{"formula": "orthorhombic Na4KSb4", "sg": "Immm", "xc": "r2SCAN+rVV10", "optical transmission window width above the lowest-energy plasmon [eV]": 0.15, "photon-energy span of the hyperbolic band [eV]": 2.52, "C* (CIE L*C*h)": 5, "lightness L*": 76, "a* value": -2, "CIELAB yellow-blue coordinate b*": -4}
{"formula": "monoclinic TaAlO4", "sg": "C2/m", "xc": "a learned potential, Reuss's bound at 300 K, on a structure that the potential relaxed and DFT didn't", "Reuss-averaged bulk modulus BR at room temperature (ML potential) [GPa]": 200.7}
{"formula": "tetragonal ZrGeO4", "sg": "I4_1/amd", "xc": "DFT-r2SCAN", "theoretical minimum vertical gap between the valence and conduction bands [eV]": 5.12}
{"formula": "rhombohedral PtLi2P", "sg": "R-3m", "xc": "DFT-r2SCAN", "ΔEf [eV atom⁻¹]": -0.81}
{"formula": "tetragonal MoCs2Cl6", "sg": "I4/mmm", "xc": "DFT (LDA)", "absorption length at 30.4 nm (TDDFT) [nm]": 76.2, "absorption length at 58.4 nm (TDDFT) [nm]": 9.5, "30.4 nm reflectivity calculated with time-dependent DFT [%]": 0.26, "58.4 nm reflectivity calculated with time-dependent DFT [%]": 13.4, "α⁻¹(30.4 nm)/α⁻¹(58.4 nm)": 8.0}
{"formula": "triclinic BiHF6", "sg": "P-1", "xc": "r2SCAN+rVV10", "volume per atom [Å³ per atom]": 12.7}
{"formula": "orthorhombic AlZnSbSe", "sg": "Pmn2_1", "xc": "DFT-HSE06", "ΔEf [eV atom⁻¹]": -0.56}
{"formula": "D03 AlCu3", "xc": "DFT-r2SCAN", "density ρ [g/cm^3]": 7.48, "energy relative to competing phases [meV atom⁻¹]": 17, "E_coh [eV atom⁻¹]": 4.00, "DOS at the Fermi level [per eV per atom]": 0.26}
{"formula": "Nb4N3", "sg": "P-3m1", "xc": "DFT-PBEsol", "net magnetization [Bohr magnetons per atom]": 0.00}
{"formula": "SnWO4", "sg": "Cc", "xc": "a calculation of effective masses (r2SCAN on HSE06's structure, without spin-orbit coupling)", "remark": "or more", "electron effective mass in the heaviest direction [m0]": 50}
{"formula": "hexagonal Al3Mo2Zr3B", "sg": "P-62m", "xc": "DFT-r2SCAN", "ΔEf [eV atom⁻¹]": -0.23}
{"formula": "Cs3Au3Sb2", "sg": "R-3m", "xc": "DFT-HSE06", "theoretical minimum vertical gap between the valence and conduction bands [eV]": 1.81}
{"formula": "hexagonal MgSb", "sg": "P6_3/mmc", "xc": "r2SCAN, for the best-conducting or the mean polarisation", "remark": "above a zero of ε1 at 2.90 eV that is too damped to count", "lowest plasmon excitation energy (polarization-averaged or polarized along the best-conducting direction) [eV]": 14.44}
{"formula": "orthorhombic ZrBaSe3", "sg": "Cmc2_1", "xc": "r2SCAN+rVV10", "theoretical Eg [eV]": 0.00}
{"formula": "orthorhombic SnZrO4", "sg": "Cmmm", "xc": "DFT-r2SCAN", "density ρ [g/cm^3]": 6.06, "energy relative to competing phases [meV atom⁻¹]": 41, "E_coh [eV atom⁻¹]": 6.15}
{"formula": "tetragonal ThSiO4", "sg": "I4_1/amd", "case": "temperature: 600", "xc": "Boltzmann equation in r2SCAN", "average κL (r2SCAN, 600 K) [W m⁻¹ K⁻¹]": 7.5, "smallest principal value of the lattice thermal conductivity tensor at 600 K from the Boltzmann transport equation with r²SCAN [W m⁻¹ K⁻¹]": 6.86, "max-to-min anisotropy ratio of the phonon thermal conductivity at 600 K from r²SCAN BTE calculations": 1.26, "mean phonon Γ/ω at 600 K (r2SCAN BTE) [%]": 2.0, "r2SCAN BTE coherent share of κ_lat at 600 K [%]": 6}
{"formula": "Lu3B2N2", "sg": "R-3m", "xc": "DFT-r2SCAN", "volume per atom [Å³ per atom]": 12.3}
{"formula": "tetragonal CdNa2Se2", "sg": "P-4m2", "xc": "r2SCAN+rVV10", "density ρ [g/cm^3]": 3.98, "energy relative to competing phases [meV atom⁻¹]": 144, "E_coh [eV atom⁻¹]": 2.73}
{"formula": "trigonal Cr2AgLi3O8", "sg": "P-3", "case": "spin-paired calculation", "xc": "DFT-r2SCAN", "density ρ [g/cm^3]": 3.74, "E_coh [eV atom⁻¹]": 4.52}
{"formula": "ReO2F", "sg": "Imma", "case": "wavelength: 633, thickness: 10", "xc": "r2SCAN, from the optical spectrum", "ωp,intra [eV]": 5.17}
{"formula": "NaH", "sg": "Fm-3m", "case": "carriers: holes", "xc": "full matrix elements in PBEsol, on HSE06's bands", "hole mobility μh (full matrix elements) [cm2/V·s]": 15}
{"formula": "orthorhombic Cs2TeSe2", "sg": "Imm2", "xc": "r2SCAN+rVV10", "density ρ [g/cm^3]": 4.94, "energy relative to competing phases [meV atom⁻¹]": 21, "E_coh [eV atom⁻¹]": 2.91}
{"formula": "SrZnSiTe4", "sg": "I222", "xc": "r2SCAN with spin-orbit coupling", "αR (CBM, r2SCAN) [eV Å]": 0.20, "single-axis share of the spin texture at the conduction band minimum in r²SCAN [%]": 70, "overall uniaxial spin fraction at the conduction band minimum in r²SCAN [%]": 70, "valley splitting Δv of the valence band edge at the r²SCAN level [meV]": 0.000}
{"formula": "rhombohedral Al2AgLi2", "sg": "R-3m", "xc": "DFT-r2SCAN", "electron-phonon resistivity at 300 K [μΩ cm]": 5.9}